Computed values

[r²SCAN] rutile GeO2 (P42/mnm) with Ta at 2.08% of the Ge positions and a dopant density of 7.5 × 10²⁰ /cm³, periodic dopants in the neutral charge state, lattice vectors of the r2SCAN-relaxed undoped host, spin-orbit effects omitted (remark: not checked against measurements; dopant states pin the Fermi level, so the carrier count is an estimate): E − E_VBM of the second-lowest majority-spin Ta d level in the conduction band, band average = 4.42 eV, second-lowest majority-spin Ta d conduction-band level bottom above the VBM = 4.38 eV, upper edge of the second-lowest majority-spin tantalum d level in the conduction band above the valence-band maximum = 4.47 eV, occupancy of the second-lowest spin-majority Ta d band inside the conduction band = 0.0 %, Ta projection of the second-lowest majority-spin Ta d-like band in the CB = 59 %